Simulation summary

With r2SCAN+D3(BJ), we obtain for a sheet of Li2HfCl6 (R-3) (2 layers) an ionization potential of 8.51 eV.
With hybrid DFT (HSE06), we obtain for Sr2ScCuO6 (Fm-3m) (remark: doubtful: it includes the strain energy of another functional's geometry) a formation energy from the elements of -2.00 eV per atom.
With DFT-LDA, we obtain for Ta6W5Al (C2/m) a near-Fermi-level density of states (DOS, window half-width ≈ 0.4 eV) of 0.653 states/eV per atom.
Calculations on the (001) Na3 Nb1 Se4 surface (I-43m) (7.4 Å thick layer) with DFT (PBEsol) yield a surface energy γ of 0.22 J m-2.
Calculations on the (110) Mo8 Ru1 surface (I4/mmm) (13.2 Å thick layer) with HISS (remark: doubtful) yield a near-Fermi-level density of states (DOS, window half-width ≈ 0.2 eV) of 0.653 states/eV per atom.
Calculations on Ta1 Ti1 W2 (Imm2) with PET-OMat-S (machine-learned potential) (remark: without LO-TO splitting) yield a highest phonon wavenumber at q = 0 (without LO–TO splitting) of 243 cm^-1.
With DFT (r2SCAN), we obtain for a two-dimensional structure of Bi1 Si1 Te3 an ionization potential of 5.55 eV.
With PET-OMat-S (machine-learned potential), we obtain for a vanadium substitutional on tungsten (next to 1 S and 5 Se) in S3 Se5 Ta1 W3 (P1) (1 of 6 replaced) (remark: doubtful: it includes the strain energy of another functional's geometry) an energy of substitution of -0.51 eV.
Calculations on a neutral Hf vacancy (site 2 of 2) in Hf5TiN6 (R32) (48-atom cell) with DFT (r2SCAN) yield an average outward displacement of the defect's nearest neighbors of 0.079 Å and a maximum atomic displacement in the host lattice of 0.087 Å.
Calculations on the (110) surface of Ti2NbPd (P4/mmm) (9.0 Å film) with SOGGA yield a near-Fermi-level density of states (DOS, window half-width ≈ 0.2 eV) of 1.397 states/eV per atom.
With optB88-vdW, we obtain for a neutral Rh-on-Al antisite (site 2 of 3) in MgRh4Al3 (P4/mmm) (32-atom cell, from the pure elements) (remark: doubtful: it includes the strain energy of another functional's geometry) a defect formation enthalpy ΔHf of 3.27 eV.
Calculations on Co3 Cu3 Ni1 (I4mm) with PET-OMat-S (machine-learned potential) yield a V/N of 11.3 Å3/atom.
With DFT (PBEsol), we obtain for Ag8 Cu1 (R-3) a V/N of 16.1 Å3/atom.
Calculations on the (010) surface of VRh5 (Cmmm) (5.6 Å film) with LDA (VWN) yield a calculated E_gap of 0.00 eV.
With DFT-LDA, we obtain for Ge3SeTe2 (P3m1) a conduction-band effective mass of 0.28 m₀.
With SevenNet-l3i5 (machine-learned potential), we obtain for S1 Si1 Y2 (I41/amd) an elastic stiffness constant C44 of 18.72 GPa and a Hill-averaged Poisson ratio of 0.300.
With hybrid DFT (HSE06), we obtain for the (110) surface of Ti6C3O2 (C2/m) (8.7 Å film) (remark: doubtful: it includes the strain energy of another functional's geometry) a surface energy γ of 2.82 J m-2.
With MACE-MPA-0 (machine-learned potential), we obtain for Ba substituting for Cs in Cs2AgAuTe2 (P-6m2) (1 in 8) an energy of substitution of -0.88 eV.
With DFT (r2SCAN), we obtain for the point defect N_O (next to 2 Ti) in O9 Sc1 Sr3 Ti2 (P-3m1) (1 of 18 replaced) an energy of substitution of 5.07 eV.
Calculations on the point defect Ga_Al (next to 6 Al, 1 Pt and 7 Rh) in Al6 Pt1 Rh5 (C2/m) (1 of 18 replaced) with DFT (r2SCAN) yield an energy of substitution of 0.88 eV.
With hybrid DFT (HSE06), we obtain for the (100) surface of Tl2HgSnTe4 (I-42m) (12.6 Å film) a surface energy γ of 0.12 J m-2.
With DFT-LDA, we obtain for the point defect Gd_Y in Pd5 Te1 Y1 (P4/mmm) (1 of 4 replaced) a near-Fermi-level density of states (DOS, window half-width ≈ 0.4 eV) of 0.363 states/eV per atom, a spin polarization near EF of -0.18 %, a total magnetic moment per cell of 7.039 Bohr magnetons and a largest on-site spin moment of 6.931 Bohr magnetons.
With DFT (r2SCAN), we obtain for the point defect Bi_Pd (4-fold site) in Pd2 Si1 (P31m) (1 of 18 replaced) a near-Fermi-level density of states (DOS, window half-width ≈ 0.4 eV) of 0.259 states/eV per atom.
Calculations on a neutral Sc vacancy in YScInAl (F-43m) (32-atom cell) with DFT (PBEsol) yield a near-Fermi-level density of states (DOS, window half-width ≈ 0.4 eV) of 0.565 states/eV per atom.